{"formula": "solid Rh(C8H13O3)3 (C8H13O3 has SMILES CC([O-])=CC(=O)OC(C)(C)C)", "case": "hypothetical molecular crystal built by substitution into the Fe analogue's structure, P21/c, 4 f.u. per primitive cell", "xc": "rev-vdW-DF2", "mean Rh-O bond length [Å]": 2.008, "shortest intermolecular H-H contact [Å]": 2.02, "shortest intermolecular O-H contact [Å]": 2.48, "shortest intermolecular C-H contact [Å]": 2.76}